Simulation summary

NpSn$_{2}$F$_{8}$ (#12) | r2SCAN+rVV10 | average Bader volume of Np 15.4 Å³ | average Bader volume of Sn 18.8 Å³ | average Bader volume of F 12.9 Å³
Rh$_{3}$PdPt$_{4}$ (#139) | r2SCAN | unscreened Drude ħω_p 6.56 eV | minimum unscreened plasma energy over polarizations 5.92 eV | quasi-static Q$_{LSPR}$ (−ε$_{1}$/ε$_{2}$) at 633 nm 0.95 | absorptance averaged over the solar spectrum in the opaque limit 20 % | luminous transmittance T$_{lum}$ for a 10 nm thin film 14 % | spectral width of the indefinite-permittivity range 0.00 eV
K$_{3}$Sc$_{2}$HfTe$_{6}$ (#12) | r2SCAN+rVV10 | free-carrier plasma frequency 1.94 eV | rms Fermi velocity ⟨v_F²⟩^(1/2) 3.18 ×10⁵ m/s | ρ·λ 44.0 ×10⁻¹⁶ Ω m² | lowest free-carrier plasma energy 0.89 eV | maximum plasma frequency 2.29 eV | ρλ product along the best axis 31.7 ×10⁻¹⁶ Ω m²
SrInAl (#46) | r2SCAN | mean imaginary dielectric constant ε₂ due to interband transitions at wavelengths of 800 to 2500 nm 27
TiTa$_{2}$Ru$_{3}$ (#123) | r2SCAN | free-carrier plasma frequency 4.80 eV | rms Fermi velocity ⟨v_F²⟩^(1/2) 4.10 ×10⁵ m/s | ρ·λ 9.82 ×10⁻¹⁶ Ω m² | lowest free-carrier plasma energy 4.41 eV | maximum plasma frequency 4.98 eV | ρλ product along the best axis 9.62 ×10⁻¹⁶ Ω m²
AuSc3N (No. 74) | r2SCAN | DOS at E$_{F}$ with SOC 0.73 per eV per atom
Ta$_{5}$Al$_{3}$ (#12) | r2SCAN | optical dielectric constant (real part, 633 nm) 4.8 | imaginary part of the dielectric constant at a wavelength of 633 nm 23
Pb2CuNpO6 (C2/m) | HSE06 | computed bandgap energy 2.88 eV